Within r²SCAN on r²SCAN+rVV10 geometries, a surface W atom (bonded to H and 10 W, and to C of the adsorbate; level with the adsorbate-free surface's top heavy atom) beside intact adsorbed acetylacetone (enol) on pristine W(110) (surface coverage 0.88 nm⁻²) is found to have a ground-state Bader charge of W of 0.08 e and a Bader charge of W with the core hole (hole charge included) of -0.50 e. Within r2SCAN meta-GGA, W substituting for Cu at the unstable stacking fault for 1/2[1-10] slip on (110) in Cu (copper) (#225) is found to have a Bader charge of W at the site nearest the fault plane of 0.62 e, a nearest-neighbor distance of W on the site nearest the fault plane of 2.415 angstrom, a Q_Bader(W), far from the fault of 0.58 e, a shortest interatomic distance to W at a site far from the fault of 2.562 angstrom and a defect relaxation volume away from the fault, in the bulk-like region of 5.7 Å³. Within r2SCAN meta-GGA, an extra W atom in amorphous W4N (relaxed from the largest voids, mean over sites) (remark: a learned potential made the glass) is found to have a net atomic charge of W from Bader analysis, saddle point of the easiest hop of 0.43 e, a V_Bader(W) at the lowest-barrier saddle point of 15.7 Å³, a local magnetic moment of W at the transition state of the lowest-barrier jump of 0.0 Bohr magnetons and a d_min(W–X), X = any atom, at the lowest-energy-barrier saddle point of 2.12 angstrom. Within r²SCAN on r²SCAN+rVV10 geometries, a W atom (bonded to 6 F, and to N of the surface) of intact adsorbed WF6 on pristine TiN (100) facet (surface coverage 0.86 nm⁻²) is found to have a ground-state Bader charge of W of 2.68 e, a Bader charge of W with the core hole (hole charge included) of 2.31 e and a core-hole-induced increase in the adsorbate's Bader electron count (overestimates CT) of 1.18.